Formula  System  Theory  Remark  Transition level above valence band of amorphous ZrO2 (+2/+1) [eV]
oxygen vacancy (V_O) close to the interface between amorphous ZrO<sub>2</sub> and amorphous Al<sub>2</sub>O<sub>3</sub>  interface 2, depth 4.1 Å into a-ZrO<sub>2</sub>, 3 zirconium neighbors  r2SCAN meta-GGA  one site in one model; a metastable level in HSE06; the glass itself may hold the carrier; not converged with the cell's size; a lower structure may be missing; the same calculation in HSE06 missed its lab check  3.49